First-principles data

Cu₂Ni₃Sn₂ in C2/m, (001) plane strained biaxially by +1.5%, remaining dimensions unchanged by r2SCAN => density of electronic states g(E) within roughly 0.2 eV on either side of the Fermi level 0.573 states/eV per atom, total energy per atom referenced to zero strain 4.949 meV atom⁻¹, mean in-plane stress (negative in compression) 3.344 GPa
HfGa2F8 in C2/m by PBEsol => atomic volume 14 Å^3/atom
NbPt6Zn in Amm2 by PBEsol => density of electronic states g(E) within roughly 0.4 eV on either side of the Fermi level 0.468 states/eV per atom, energy relative to the P4/mmm ordering 5.069 meV atom⁻¹
InFeIr₂ in Fm3̄m by PET-OMat-S (machine-learned potential) => bulk modulus B_0 203 GPa
gray As in R-3m, -2% uniaxial strain along [1-100] by vdW-DF3-opt2 (remark: without LO-TO splitting) => highest Γ-point phonon frequency 245 cm^-1 [measured: unstrained As (R-3m): highest zone-centre phonon = 257 cm⁻¹ (A1g mode, crystalline arsenic, Raman)]
CrB-type tantalum monoboride, (001) plane strained biaxially by +1%, remaining dimensions unchanged by SOGGA => density of electronic states g(E) within roughly 0.2 eV on either side of the Fermi level 0.213 states/eV per atom, Fermi-surface average of v_F 6.644 10⁵ m/s, total energy per atom referenced to zero strain 4.893 meV atom⁻¹, mean in-plane stress (negative in compression) 7.089 GPa
RbTl₃I₄ in Cmmm by vdW-DF3-opt1 => ΔE_f -1.1 eV/atom
TiNi₃ in Pmmn by r2SCAN => theoretical E_gap 0.0 eV
Li2AgAsI6 in R-3 by PBEsol => bulk modulus B_0 22 GPa
Co₂S in Cmcm by SCAN+rVV10 => density of electronic states g(E) within roughly 0.2 eV on either side of the Fermi level 0.902 states/eV per atom
Co₂AgCu₂In in P6̄m2 by SevenNet-l3i5 (machine-learned potential) => atomic volume 14 Å^3/atom
Ta2Nb3Ti2 in R-3m by HISS => density of electronic states g(E) within roughly 0.2 eV on either side of the Fermi level 1.030 states/eV per atom